Within PBEsol, monoclinic ZrO₂, space group P21/c, with La on 3.12% and V on 3.12% of cation sites (stress-free, Zr₃₀LaVO₆₄ SQS supercell, one configuration) (remark: not checked against measurements) is found to have a short lattice constant of the pseudocubic cell of 5.141 Å, a middle pseudocubic lattice parameter of 5.210 Å and a longest edge of the pseudocubic cell of 5.318 Å.
Within r2SCAN, an O atom (bonded to 1 In and 3 Zn; 2.83 Å from the defect) at an O vacancy holding two H (charge 0; as two H on metals; the missing O was bonded to 1 In and 3 Zn; nearest metals Zn at 1.9 Å, Zn at 2.0 Å, In at 2.1 Å, Zn at 2.7 Å and Zn at 2.9 Å) in amorphous InZnO_x (In/Zn = 1/2) (remark: such values missed their lab check; a learned potential made the glass) is found to have an oxygen-17 quadrupolar coupling C_Q of -1.73 MHz and an asymmetry parameter of the nuclear quadrupole interaction of 0.85.
An O atom (bonded to 1 Ga and 2 Zn; 3.06 Å from the defect) at interstitial H (charge -1; as a hydroxyl; nearest metals Ga at 2.4 Å, Ga at 2.4 Å, Zn at 2.6 Å, Ga at 3.2 Å and Ga at 3.3 Å) in a-InGaZnO₄ obtained at a quenching rate of 3 K ps⁻¹ was studied in LAK on r2SCAN geometries (remark: such values missed their lab check; a learned potential made the glass; it may ionize in a larger cell; metals trap two of the electrons, and in HSE06 such forms are almost never as stable as charge +1), where its oxygen-17 quadrupolar coupling C_Q equals -5.56 MHz.
Within ωB97X-D3(BJ), the gas-phase abstraction by OH from Co(tmeda)Cl₂, giving Co(CH₃N(CH₂)CH₂CH₂N(CH₃)CH₃)Cl₂ and H₂O (tmeda: tetramethylethylenediamine) is found to have a bond length r(C–H) (reactant 1, reacting bond) of 1.10 Å, a Mayer's bond order for the reacting carbon-hydrogen bond in the first-listed reactant of 0.95, a Hirshfeld atomic charge on cobalt in reactant 1 of 0.26 e and a Hirshfeld charge of the reaction-site C atom in the first reactant of -0.06 e.
A surface Hf atom (bonded to 6 O, and to N of the adsorbate; 1.8 Å below the adsorbate-free surface's top heavy atom) beside intact adsorbed MeNH2 on hydroxylated monoclinic HfO2(-111), with 2.3 terminal OH and 2.3 bridging OH per nm² (coverage 0.76 per nm²) was studied in r2SCAN+rVV10, where its shortest Hf–O bond length equals 2.07 Å, its length of the longest hafnium–oxygen bond equals 2.24 Å and its interatomic distance of the Hf-N bond (substrate to adsorbate) equals 2.35 Å.
Ge on Ga's site next to Zn on Ga's site in beta-Ga2O3 (C2/m) (charge +1, spin 1/2, on the Ga site with 4 O at a mean 1.84 Å and the Ga site with 4 O at a mean 1.84 Å, about C1 symmetry, nucleus: Zn with 4 O at 1.87 to 2.01 Å, part of the defect, 2.01 Å from the atom with the most spin) was studied in HSE06 (remark: the isotropic part lacks core polarization), where its ⁶⁷Zn A-tensor principal value closest to zero equals -10.8 MHz, its intermediate-magnitude principal value of the ⁶⁷Zn hyperfine tensor equals -11.4 MHz and its largest-magnitude principal value of the ⁶⁷Zn hyperfine tensor equals -15.0 MHz.
Within PBEsol, a 3-atom iron nucleus on the surface of monolayer MoTe₂ (adsorption only, no surface reaction) (remark: the same calculation in r2SCAN+rVV10 missed its lab check; an atom lies within the surface; rests on an intact structure that is metastable against reacting with the surface; the flat form isn't level) is found to have a total energy difference, heaped or upright configuration minus flat-lying configuration of -1.52 eV.
Sbᵢ migration in tetragonal germanium dioxide (path: the lowest for long-range travel, charge +3) was studied in PBEsol (remark: a rival form or path lies close; not checked against measurements), where its migration volume ΔV_m = ∂E_m/∂P equals 1.8 Å3, its slope of migration energy vs. tensile biaxial strain in the (001) plane equals -146 meV/%, its min. dE_m/dε over orientations (uniaxial stress ∥ [100], tensile ε > 0) equals -123 meV/% and its maximum strain derivative of the migration barrier over orientations, uniaxial stress along [100] (tensile strain positive) equals 51 meV/%.
Within harmonic transition-state theory on RPBE//rev-vdW-DF2, MoOCl₄* → MoCl₄* + O* on the Si-terminated Mo₃Si(110) surface with 3.0 N(CH₃)₂/nm² preadsorbed (simulation cell of 1.35 nm² in the surface plane) (remark: the barrier may be too high, as the path starts above the reactants' lowest state; the saddle has no imaginary mode on a rigid slab; the layer rearranges into a higher form than its reference, and a lower one may exist; may be too fast, as any rise to the separated fragments isn't counted) is found to have a log₁₀ of the forward rate constant k_f (s⁻¹) at 200 °C of 6.0, a log₁₀ of the forward rate constant k_f (s⁻¹) at 300 °C of 7.2, a log₁₀ of the forward rate constant k_f (s⁻¹) at 400 °C of 8.1 and a log10 of the reactive uptake coefficient at 300 °C, excluding site blocking by the layer of -4.7.
Within r2SCAN+rVV10, atomic phosphorus (one atom) on free-standing pristine ML 1H-MoS₂ (remark: r2SCAN+rVV10 missed the one such barrier measured; the atom probably desorbs more easily than it passes) is found to have a through-sheet diffusion barrier measured from the landing position of 3.15 eV.
the first transition state in the aqueous cleavage of the Si-C bond of Si(OH)2F-CH3 (a cluster model of a low-k organosilicate) by two HF (3 further explicit waters, etchant at 1 mol/L, its parts already together, associative path; at this point: Si-F forms) was studied in ωB97M-V/SMD//B3LYP-D4, where its Wiberg index of the scissile Si–C bond to the leaving group equals 0.80, its IAO-derived charge of the silicon center equals 1.88 e, its intrinsic atomic orbital (IAO) charge of the departing carbon equals -0.94 e and its Si-F Wiberg bond order (forming bond) equals 0.18.
An ordered monolayer of the amine C10H6F17N (R-NH2 → RNH2*, R = 1H,1H,2H,2H-perfluorodecyl) on clean TiN(100) was studied in r2SCAN+rVV10 on rev-vdW-DF2 geometries (remark: this kind of calculation missed its lab check), where its surface density that minimises the energy per adsorbed molecule (2.8, 3.2 and 3.74 compared) equals 3.20 molecules/nm².
Zr on Al's site next to interstitial N in wurtzite AlN (P63mc) (charge -1, spin 1/2, about C1 symmetry, nucleus: Al with 5 N at 1.89 to 1.97 Å, 1.89 Å from the atom with the most spin) was studied in HSE06 (remark: this charge is never the stable one; the isotropic part lacks core polarization), where its ²⁷Al principal hyperfine constant A_ii (smallest in magnitude) equals -26.3 MHz, its principal ²⁷Al hyperfine coupling of second-largest magnitude equals -32.1 MHz and its largest-magnitude principal value of the ²⁷Al hyperfine tensor equals -34.1 MHz.
Within RPBE//rev-vdW-DF2, the step CH₃CH(CH₃)OH* → CH₃CH(CH₃)O* + H* on COD-precovered Ru(0001) (1.3 COD/nm²) (1.59 nm² cell, cod: 1,5-cyclooctadiene) (remark: the reactant is unbound in this method, so this means little) is found to have a reaction barrier measured from the adsorbed reactant of 0.68 eV.
Within RPBE on r2SCAN+rVV10 geometries, the short-circuited W(110)/Pca2_1-ZrO₂(001)/W(110) heterostructure (8 cation planes thick, bcc W strained to fit the film, abrupt single-domain model, polarization counted from cubic fluorite, with 1/2 O removed and 1/2 F added for each outermost cation at its top interface, polarized away from the top interface) (remark: the same calculation in HSE06 missed its lab check) is found to have a φ_Bn at the interface where P points from the electrode into the film of 1.20 eV, an n-type SBH (polarization into the interface) of 1.70 eV, a hole barrier height for polarization directed away from the interface of 2.75 eV and a φ_Bp at the interface where P points from the film into the electrode of 2.25 eV.
Auᵢ migration in ruthenium monosilicide (Pm3̄m) was studied in r2SCAN (remark: not checked against measurements; sensitive to the numerical settings), where its activation energy for migration in three dimensions equals 1.15 eV and its solution energy at the highest saddle point, relative to bulk Au equals 9.82 eV.
CH₂OH(ads) → CH₂(ads) + OH(ads) on Ir(100) was studied in rev-vdW-DF2, where its C-O bond length in the transition state (breaking bond) equals 1.90 Å, its imaginary frequency of the transition state (magnitude, rigid slab) equals 372 cm⁻¹, its transition-state net Bader charge of the adsorbate equals -0.29 e and its E_ZPE(TS) − E_ZPE(IS) equals -0.08 eV.
Within HSE06 on r2SCAN geometries, an O atom (bonded to 2 Ga and 1 Zn at 1.83 to 1.99 Å) in amorphous GaZnO_x (Ga/Zn = 1/1) (undefected host, quenched structure no. 4) (remark: such values missed their lab check; a learned potential made the glass; the sign means little, as η is near 1) is found to have an oxygen-17 quadrupolar coupling C_Q of -5.00 MHz.
Within HSE06 on r2SCAN geometries, an O atom (bonded to 4 In; 3.14 Å from the defect) at an O vacancy (charge +2; the missing O was bonded to 3 In and 1 Ga; nearest metals Ga at 2.0 Å, In at 2.3 Å, In at 2.7 Å, In at 2.8 Å and In at 3.1 Å) in amorphous InGaO_x (In/Ga = 3/1) (remark: such values missed their lab check; a learned potential made the glass) is found to have an oxygen-17 quadrupolar coupling C_Q of 2.15 MHz.
SiH₂I(ads) on (Ni,Si)-terminated NiSi(111) with PF₃(ads) already present at 2.6 nm⁻² (simulation cell of 1.16 nm² in the surface plane) was studied in optB88-vdW//rev-vdW-DF2 (remark: the same calculation in rev-vdW-DF2 missed its lab check on clean surfaces), where its ΔE_f (vs. SiH₄(g), HI(g), H₂(g)) equals -1.75 eV and its adsorption energy penalty vs. the clean surface (positive = weaker binding) equals 0.13 eV.
N(CH₃)₂* dissociation to CH₃NCH₂* + H* on the Ti₅Si₃(0001) surface exposing both Si and Ti was studied in harmonic transition-state theory on RPBE//rev-vdW-DF2 (remark: the program warned about an electronic state; the saddle has no imaginary mode on a rigid slab; the saddle is mainly another motion than the bond's breaking), where its log₁₀ of the forward rate constant k_f (s⁻¹) at 200 °C equals 4.9, its log₁₀ of the forward rate constant k_f (s⁻¹) at 300 °C equals 6.3, its log₁₀ of the forward rate constant k_f (s⁻¹) at 400 °C equals 7.3 and its log10 of the backward rate constant in site⁻¹ s⁻¹ at 300 °C and unit coverages equals -3.9.
One triplet O2 molecule in Si₃₀B₈O₇₂ glass (a borosilicate with cation ratio B:Si = 4:15) (at one cell's bottleneck, in a ring of 8 Si and 8 O atoms, centred 1.98 Å from the nearest atom of the undisturbed glass, closest contact O to B 2.60 Å) was studied in PBE0-D3(BJ) on r2SCAN+rVV10 geometries (remark: not checked against measurements; the glass is a bond-switching model; the search can miss sites where the gas takes an electron or reacts), where its percolation barrier for permeation through the glass, measured from the free gas equals 0.61 eV and its E_a for diffusion (highest transition state on the easiest route through the glass vs. the most stable site) equals 0.85 eV.
Within vdW-DF2, 3MS on a bare Ta(110) slab (not dissociated, surface concentration 0.81E14 cm-2) (remark: the same calculation in r2SCAN+rVV10 missed its lab check; at best metastable, as a reacted form is lower in r2SCAN+rVV10) is found to have an adsorbate binding energy E_b (more negative = stronger binding) of -0.52 eV.
Within RPBE, Ga on Ag's site next to a vacancy of Ag in Ag (Fm-3m) (in the lowest form on its migration path) (remark: the same calculation in PBEsol missed its lab check) is found to have an algebraically smallest eigenvalue of P_ij, the elastic dipole tensor (positive if the crystal expands) of -3.2 eV, a middle principal value of the elastic dipole tensor P_ij (positive = expands the crystal) of -3.1 eV and an elastic dipole tensor, max. principal value (> 0 for expansion) of -2.7 eV.